Calculated properties

Sn_Si at the (011) twin boundary in C54 TiSi2, solute coverage of one atom per 1.13 nm², a < b < c setting by RPBE (remark: not checked against measurements) -> solute segregation energy to the energetically preferred site from a substitutional site in bulk TiSi2 (negative if bound) -0.11 eV